Computed values

Calculations on BeSc2Te4 in Pnma with r2SCAN+rVV10 yield a net magnetic moment of 0.00 μB per atom.

With DFT-r2SCAN, we obtain for a dilute Cu solute in HfTe in P-6m2 a heat of solution of Cu of 1.80 eV, a heat of solution of Cu at saturation of 1.95 eV, a change of volume by one atom of Cu of -5.7 Å³ and an excess of the heat at saturation over that from the element of 0.15 eV.

Calculations on NaAlSi2N4 in Pc with DFT-HSE06 yield a calculated band gap of 4.77 eV.

With r2SCAN+rVV10, we obtain for Sn2SbTe in R-3m a volume of 29.7 Å³ per atom.